Calculated properties

RhPt8 (I4/mmm), -1.5% uniaxial strain along [001]
functional: r²SCAN
density of states within about 0.2 eV of the Fermi energy: 1.802 states/eV per atom
E$_{strained}$ − E$_{unstrained}$: 1.433 meV/atom
uniaxial stress (+ tensile, − compressive): -2.205 GPa